Computed values

Task: estimate the RPBE on r2SCAN geometries result for the recoil ejection of SiH3 from the surface of H-passivated Si(110) (one H per top Si) with 9.6 per nm² of supplementary H (outward momentum normal to the surface imparted to the entire SiH3 moiety, attached via 1 Si–Si bond with its Si lying 2.44 Å beneath the topmost atom, 1.25 nm² simulation cell, 0 K) (remark: the same calculation in r2SCAN missed its lab check on differences between elements' cohesive energies).
Answer: ΔE for removal of neutral SiH3 to infinity (all atoms frozen) 2.85 eV

Q: What does PBEsol on r2SCAN geometries give for the recoil ejection of MoCl from the surface of Cl/Mo(100) at a coverage of 2.5 atoms/nm² (kick along the outward normal to the group MoCl as a whole with ligands that it shared with its neighbours, which has 9 Mo-Mo and 1 Cl-Mo bonds to the surface and whose Mo lies 2.12 Å below the highest atom, 0.79 nm² cell at 0 K) (remark: the same calculation in r2SCAN missed its lab check on differences between elements' cohesive energies)?
A: The ΔE for removal of neutral MoCl to infinity (all atoms frozen) is 8.90 eV.

Task: estimate the r2SCAN+rVV10 on r2SCAN geometries result for the recoil ejection of HCl from the surface of hydroxylated monoclinic HfO2(001), with 7.6 bridging OH per nm², then modified (added HCl: 7.6 per nm²) (1.06 nm² cell at 0 K, HCl (no covalent bonds to the surface, Cl highest) kicked as a whole along the outward normal) (remark: not checked against measurements).
Answer: ΔE for removal of neutral HCl to infinity (all atoms frozen) 0.54 eV